Relaxed structures from a DFT study of the etch step *TiCl3 + *Cl → TiCl4(g) (the Ti is an adatom, and takes Cl from the terrace) on Ti(0001) with 0.8 Cl per nm² on its terrace

They can include metastable forms and reference structures, such as a clean host or a free molecule. Learned potentials proposed many of the starting structures, and made any amorphous part.

A slab (Cl4Ti65, net moment 4.4 μB), relaxed in r2SCAN+rVV10 with the first 32 atoms held:
69
Lattice="11.7103 0 0 -5.8552 10.1414 0 0 0 22.5" pbc="T T F"
Ti 0 1.69 6
Ti 2.928 1.69 6
Ti 5.855 1.69 6
Ti 8.783 1.69 6
Ti -1.464 4.226 6
Ti 1.464 4.226 6
Ti 4.391 4.226 6
Ti 7.319 4.226 6
Ti -2.928 6.761 6
Ti 0 6.761 6
Ti 2.928 6.761 6
Ti 5.855 6.761 6
Ti -4.391 9.296 6
Ti -1.464 9.296 6
Ti 1.464 9.296 6
Ti 4.391 9.296 6
Ti 1.464 0.845 8.313
Ti 4.391 0.845 8.313
Ti 7.319 0.845 8.313
Ti 10.246 0.845 8.313
Ti 0 3.381 8.313
Ti 2.928 3.381 8.313
Ti 5.855 3.381 8.313
Ti 8.783 3.381 8.313
Ti -1.464 5.916 8.313
Ti 1.464 5.916 8.313
Ti 4.391 5.916 8.313
Ti 7.319 5.916 8.313
Ti -2.928 8.451 8.313
Ti 0 8.451 8.313
Ti 2.928 8.451 8.313
Ti 5.855 8.451 8.313
Ti 1.453 4.045 10.625
Ti -0.146 6.851 10.623
Ti 3.092 6.859 10.613
Ti 5.846 1.689 10.728
Ti 8.782 1.675 10.719
Ti 7.311 4.242 10.711
Ti -0.068 1.718 10.824
Ti 2.973 1.713 10.778
Ti -1.345 4.285 10.814
Ti 4.281 4.286 10.807
Ti -2.928 6.7 10.791
Ti 5.876 6.687 10.762
Ti 1.466 9.183 10.813
Ti -4.379 9.312 10.753
Ti -1.412 9.332 10.783
Ti 4.336 9.347 10.78
Ti 1.465 5.918 12.403
Ti 8.779 3.391 12.841
Ti 7.304 0.844 12.897
Ti 5.851 3.388 12.889
Ti -2.903 8.446 12.928
Ti 5.822 8.412 12.871
Ti 1.462 0.875 12.992
Ti 4.398 0.871 12.962
Ti 10.181 0.861 13.037
Ti 7.322 5.887 12.964
Ti 2.852 3.48 13.086
Ti -1.355 5.935 13.121
Ti 4.285 5.961 13.089
Ti 0.022 8.368 13.11
Ti 2.88 8.354 13.116
Ti 0.07 3.479 13.235
Ti 1.537 5.919 14.74
Cl -0.022 1.543 14.894
Cl 3.588 4.716 15.234
Cl -0.598 4.928 15.33
Cl 1.418 8.295 15.269

A slab (Cl4Ti65, net moment 4.8 μB), relaxed in r2SCAN+rVV10 with the first 32 atoms held:
69
Lattice="11.7103 0 0 -5.8552 10.1414 0 0 0 22.5" pbc="T T F"
Ti 0 1.69 6
Ti 2.928 1.69 6
Ti 5.855 1.69 6
Ti 8.783 1.69 6
Ti -1.464 4.226 6
Ti 1.464 4.226 6
Ti 4.391 4.226 6
Ti 7.319 4.226 6
Ti -2.928 6.761 6
Ti 0 6.761 6
Ti 2.928 6.761 6
Ti 5.855 6.761 6
Ti -4.391 9.296 6
Ti -1.464 9.296 6
Ti 1.464 9.296 6
Ti 4.391 9.296 6
Ti 1.464 0.845 8.313
Ti 4.391 0.845 8.313
Ti 7.319 0.845 8.313
Ti 10.246 0.845 8.313
Ti 0 3.381 8.313
Ti 2.928 3.381 8.313
Ti 5.855 3.381 8.313
Ti 8.783 3.381 8.313
Ti -1.464 5.916 8.313
Ti 1.464 5.916 8.313
Ti 4.391 5.916 8.313
Ti 7.319 5.916 8.313
Ti -2.928 8.451 8.313
Ti 0 8.451 8.313
Ti 2.928 8.451 8.313
Ti 5.855 8.451 8.313
Ti 1.459 4.058 10.614
Ti -0.145 6.838 10.613
Ti 5.85 1.686 10.725
Ti 8.783 1.693 10.706
Ti 7.321 4.223 10.706
Ti 3.078 6.847 10.655
Ti -4.395 9.293 10.729
Ti -0.046 1.71 10.759
Ti 2.99 1.717 10.784
Ti -1.385 4.272 10.813
Ti 4.279 4.299 10.819
Ti -2.932 6.712 10.759
Ti 5.847 6.695 10.821
Ti 1.473 9.162 10.818
Ti -1.408 9.335 10.787
Ti 4.331 9.324 10.821
Ti 1.471 5.919 12.431
Ti 7.333 0.83 12.876
Ti 1.466 0.866 12.904
Ti 10.221 0.909 12.933
Ti 5.848 3.4 12.875
Ti 8.762 3.368 12.895
Ti 7.362 5.861 12.931
Ti -2.91 8.442 12.907
Ti 4.428 0.867 12.97
Ti 5.902 8.477 12.972
Ti 0.072 3.452 13.08
Ti 2.841 3.455 13.107
Ti -1.365 5.947 13.079
Ti 0.023 8.342 13.108
Ti 4.307 5.903 13.206
Ti 2.878 8.383 13.204
Ti 1.379 5.867 14.758
Cl 4.641 7.748 14.914
Cl -0.684 4.679 15.223
Cl 3.392 4.619 15.308
Cl 1.306 8.234 15.307

A slab (Cl4Ti65, net moment 4.6 μB), relaxed in r2SCAN+rVV10 with the first 32 atoms held:
69
Lattice="11.7103 0 0 -5.8552 10.1414 0 0 0 22.5" pbc="T T F"
Ti 0 1.69 6
Ti 2.928 1.69 6
Ti 5.855 1.69 6
Ti 8.783 1.69 6
Ti -1.464 4.226 6
Ti 1.464 4.226 6
Ti 4.391 4.226 6
Ti 7.319 4.226 6
Ti -2.928 6.761 6
Ti 0 6.761 6
Ti 2.928 6.761 6
Ti 5.855 6.761 6
Ti -4.391 9.296 6
Ti -1.464 9.296 6
Ti 1.464 9.296 6
Ti 4.391 9.296 6
Ti 1.464 0.845 8.313
Ti 4.391 0.845 8.313
Ti 7.319 0.845 8.313
Ti 10.246 0.845 8.313
Ti 0 3.381 8.313
Ti 2.928 3.381 8.313
Ti 5.855 3.381 8.313
Ti 8.783 3.381 8.313
Ti -1.464 5.916 8.313
Ti 1.464 5.916 8.313
Ti 4.391 5.916 8.313
Ti 7.319 5.916 8.313
Ti -2.928 8.451 8.313
Ti 0 8.451 8.313
Ti 2.928 8.451 8.313
Ti 5.855 8.451 8.313
Ti 5.842 1.491 10.641
Ti 4.23 4.319 10.615
Ti 7.487 4.32 10.625
Ti 0.011 1.686 10.733
Ti 0.012 6.743 10.72
Ti 4.382 9.29 10.733
Ti 3.032 1.752 10.819
Ti 8.663 1.755 10.788
Ti -1.459 4.144 10.774
Ti 1.456 4.16 10.78
Ti 5.861 6.632 10.769
Ti -2.973 6.812 10.769
Ti 2.98 6.804 10.795
Ti -4.386 9.295 10.791
Ti -1.55 9.325 10.808
Ti 1.534 9.333 10.762
Ti 5.854 3.381 12.416
Ti 0.021 8.455 12.841
Ti 10.209 0.876 12.892
Ti -1.479 5.898 12.864
Ti 1.481 5.907 12.902
Ti 5.812 8.376 12.896
Ti 1.473 0.902 12.971
Ti 0.004 3.36 12.973
Ti -2.953 8.401 13.05
Ti 2.937 8.477 12.985
Ti 7.264 0.908 13.115
Ti 3.027 3.424 13.086
Ti 8.709 3.4 13.115
Ti 4.435 5.849 13.099
Ti 7.3 5.842 13.101
Ti 4.461 0.897 13.188
Ti 5.849 3.425 14.761
Cl -3.069 10.092 14.851
Cl 6.004 1.093 15.33
Cl 3.798 4.589 15.275
Cl 7.912 4.564 15.286

A slab (Cl4Ti65, net moment 8 μB), relaxed in r2SCAN+rVV10 with the first 32 atoms held:
69
Lattice="11.7103 0 0 -5.8552 10.1414 0 0 0 22.5" pbc="T T F"
Ti 0 1.69 6
Ti 2.928 1.69 6
Ti 5.855 1.69 6
Ti 8.783 1.69 6
Ti -1.464 4.226 6
Ti 1.464 4.226 6
Ti 4.391 4.226 6
Ti 7.319 4.226 6
Ti -2.928 6.761 6
Ti 0 6.761 6
Ti 2.928 6.761 6
Ti 5.855 6.761 6
Ti -4.391 9.296 6
Ti -1.464 9.296 6
Ti 1.464 9.296 6
Ti 4.391 9.296 6
Ti 1.464 0.845 8.313
Ti 4.391 0.845 8.313
Ti 7.319 0.845 8.313
Ti 10.246 0.845 8.313
Ti 0 3.381 8.313
Ti 2.928 3.381 8.313
Ti 5.855 3.381 8.313
Ti 8.783 3.381 8.313
Ti -1.464 5.916 8.313
Ti 1.464 5.916 8.313
Ti 4.391 5.916 8.313
Ti 7.319 5.916 8.313
Ti -2.928 8.451 8.313
Ti 0 8.451 8.313
Ti 2.928 8.451 8.313
Ti 5.855 8.451 8.313
Ti 1.353 4.276 10.626
Ti 2.895 1.593 10.729
Ti 8.783 1.686 10.694
Ti 4.502 4.28 10.671
Ti -1.424 9.331 10.73
Ti 0.058 1.733 10.813
Ti 5.772 1.744 10.822
Ti -1.435 4.187 10.817
Ti 7.319 4.181 10.77
Ti -2.919 6.728 10.751
Ti 2.934 6.689 10.769
Ti -0.023 6.802 10.789
Ti 5.87 6.777 10.763
Ti -4.43 9.345 10.774
Ti 1.489 9.26 10.75
Ti 4.358 9.252 10.77
Ti 2.967 3.44 12.619
Ti 7.344 0.83 12.881
Ti 10.221 0.828 12.892
Ti 8.783 3.322 12.924
Ti 7.328 5.887 12.945
Ti -2.913 8.443 12.881
Ti -0.014 8.509 12.933
Ti 5.88 8.451 12.932
Ti 4.345 0.809 13.022
Ti -1.479 5.898 13.008
Ti 1.483 5.853 12.976
Ti 4.403 5.893 13.014
Ti 2.898 8.371 13.03
Ti 1.463 0.841 13.137
Ti 0.15 3.345 13.131
Ti 5.842 3.428 13.065
Cl 4.316 2.507 14.897
Cl -0.02 5.172 14.937
Ti 2.269 4.033 14.955
Cl 3.012 6.549 14.998
Cl 0.845 1.969 15.297

A slab (Cl4Ti65, net moment 8 μB), relaxed in r2SCAN+rVV10 with the first 32 atoms held:
69
Lattice="11.7103 0 0 -5.8552 10.1414 0 0 0 22.5" pbc="T T F"
Ti 0 1.69 6
Ti 2.928 1.69 6
Ti 5.855 1.69 6
Ti 8.783 1.69 6
Ti -1.464 4.226 6
Ti 1.464 4.226 6
Ti 4.391 4.226 6
Ti 7.319 4.226 6
Ti -2.928 6.761 6
Ti 0 6.761 6
Ti 2.928 6.761 6
Ti 5.855 6.761 6
Ti -4.391 9.296 6
Ti -1.464 9.296 6
Ti 1.464 9.296 6
Ti 4.391 9.296 6
Ti 1.464 0.845 8.313
Ti 4.391 0.845 8.313
Ti 7.319 0.845 8.313
Ti 10.246 0.845 8.313
Ti 0 3.381 8.313
Ti 2.928 3.381 8.313
Ti 5.855 3.381 8.313
Ti 8.783 3.381 8.313
Ti -1.464 5.916 8.313
Ti 1.464 5.916 8.313
Ti 4.391 5.916 8.313
Ti 7.319 5.916 8.313
Ti -2.928 8.451 8.313
Ti 0 8.451 8.313
Ti 2.928 8.451 8.313
Ti 5.855 8.451 8.313
Ti 4.379 4.104 10.625
Ti -0.003 1.693 10.698
Ti 2.826 6.784 10.726
Ti 5.958 6.83 10.672
Ti -1.487 9.321 10.749
Ti 1.515 9.313 10.728
Ti 2.908 1.735 10.819
Ti 5.878 1.651 10.788
Ti 8.765 1.733 10.751
Ti -1.519 4.22 10.77
Ti 1.53 4.255 10.812
Ti 7.26 4.269 10.769
Ti 0.023 6.704 10.773
Ti -2.906 6.766 10.764
Ti 4.394 9.199 10.822
Ti -4.43 9.321 10.768
Ti 4.462 5.921 12.616
Ti 7.361 0.807 12.932
Ti 1.414 0.874 12.927
Ti 10.246 0.874 12.883
Ti -0.027 3.369 12.894
Ti -1.448 5.936 12.932
Ti -2.947 8.477 12.943
Ti 0.002 8.467 12.88
Ti 4.37 0.84 13.008
Ti 5.81 3.431 12.974
Ti 8.701 3.399 13.03
Ti 7.307 5.938 13.013
Ti 2.874 8.43 13.022
Ti 2.975 3.529 13.125
Ti 1.462 5.916 13.134
Ti 5.89 8.419 13.065
Cl 4.467 2.465 14.935
Cl 4.33 7.552 14.896
Cl 7.175 4.407 15
Ti 4.626 5.019 14.955
Cl 2.123 4.81 15.292
